First-principles data

With r²SCAN, we obtain for a (110) slab of Mn5Ge in Cmmm (Mn-terminated, with Mn and Ge beneath) a WF of 3.62 eV.
Calculations on interstitial In diffusion in corundum alumina in R-3c (+1 charge state) with HSE06 yield a migration barrier along [0 0 1] of 1.55 eV.
With r2SCAN with HSE06 band edges, we obtain for S at the F position (S_F) in trirutile-type lithium hexafluorogermanate (Wyckoff position 8j (0.31, 0.31, 0.35)) (remark: further charges may be stable) a zero-phonon line (ZPL) for hole capture at q = -1 of 5.62 eV, a relaxation energy for hole capture in charge state -1 of 1.42 eV, an average phonon energy ⟨ħω⟩ for hole trapping at a defect of charge -1 of 62 meV, a lower bound on the Huang–Rhys factor S for hole capture in charge state -1 of 23.0, a crossing-point barrier for nonradiative multiphonon hole capture by the center in charge state -1 of 3.09 eV and a photoluminescence peak energy for radiative recombination of a valence-band hole with the defect in charge state -1 of 4.19 eV.
With r2SCAN+U, we obtain for a substitutionally disordered alloy of Ni0.75Zn0.25CO3 in R-3c an average volume per atom of 9.1 A^3/atom.
With r2SCAN with HSE06 band edges, we obtain for a Ga-on-Cu antisite defect (Ga_Cu) in CuGaTeS in Cc (growth conditions giving the lowest defect formation energy) (remark: further charges may be stable) a midgap formation energy of 1.50 eV.
Calculations on Ca at the Na position (Ca_Na) in Na4AgF5 in Immm (4i site, fractional coordinates 0, 0, 0.2, growth regime where this defect forms most readily) with r2SCAN with HSE06 band edges (remark: further charges may be stable) yield a midgap formation energy of 2.26 eV.
With r²SCAN, we obtain for the (110) surface of Ca3AsN in Pm-3m (ending in half a plane of Ca over CaAsN) (remark: The ionisation energy lies outside the usual range, so it may be wrong) a surface formation energy of 0.88 J/m^2.
Calculations on a (101) slab of Rb3Mn2Cl7 in I4/mmm (terminated by half a layer of Rb, with Cl, Rb and Cl beneath, from the bulk band edges) with HSE06 yield an EA of 1.09 eV.
With r²SCAN, we obtain for the (010) surface of Ca5Si4 in C2/m (ending in Ca5Si4 over Ca5Si4) an isotropic surface stress f (tensile positive) of 0.5 N/m.
With r²SCAN, we obtain for Be migration by the interstitial mechanism in Si3N4 in P63/m (β-phase, charge +2) a migration barrier along [0 0 1] of 0.32 eV and a three-dimensional diffusion barrier (upper limit) of 1.18 eV.
Calculations on a (001) slab of EuCuIn4 in Cmcm (In-terminated, with In and In beneath) with r²SCAN yield a WF of 4.15 eV.
Calculations on a (010) slab of Ca3Sn2O7 in Cmc21 (terminated by 4 O, with 3 O beneath) with r²SCAN yield an occupied surface-state energy relative to the VBM of 0.39 eV, a lowest empty surface level below the bottom of the conduction band of 0.47 eV and an isotropic surface stress f (tensile positive) of 1.4 N/m.
With r²SCAN, we obtain for a (100) slab of V4Zn5 in I4/mmm (terminated by 2 Zn, with V beneath) a local magnetic moment of the topmost V atoms of 1.24 Bohr magnetons.
With HSE06, we obtain for interstitial Br diffusion in wurtzite aluminum nitride (-1 charge state) (remark: r2SCAN's barrier changed by +0.30 eV from the smaller supercell to the larger, so it may not be converged in the cell's size; r2SCAN's value in the smaller cell, where this and the later corrections are taken, differs from the larger cell's by 0.31 eV; this method missed its lab check) an activation energy for migration in the (0 0 1) plane of 1.22 eV.
Calculations on a (010) slab of Ca3MgO4 in Pmmm (Ca2O2-terminated, with CaMgO2 beneath, from the bulk band edges) with HSE06 yield an EA of -1.09 eV.
With r2SCAN with HSE06 band edges, we obtain for N at the Sb position (N_Sb) in Hf2Pd2AlSb in I-42d (growth conditions giving the lowest defect formation energy) (remark: further charges may be stable) a formation energy at the VBM for charge state -1 of 6.05 eV and a formation energy at the VBM for charge state -2 of 6.81 eV.